Compound & System & Functional & Remark & Result \\
\hline
alpha-beryllium oxide & S dopant on an O site, neutral, 1e20 defects/cm³ & HSE06 (partly with r²SCAN force constants) + T-matrix and Boltzmann transport & the same calculation in r2SCAN missed its lab check & phonon thermal conductivity normal to the c-axis at 300 K 221 W/m-K; κL ∥ c at 300 K 232 W/m-K \\
MgO (magnesium oxide) & S dopant on an O site, in its lowest form at each charge & r²SCAN & one charge would lose its carrier to a band; not checked against measurements & (2+/1+) CTL above the VBM -0.71 eV; pressure coefficient of the energy separation from the VBM up to the (+2/+1) level -30 meV/GPa; pressure coefficient of the (+2/+1) transition level relative to the conduction band, as depth below the CBM 91 meV/GPa \\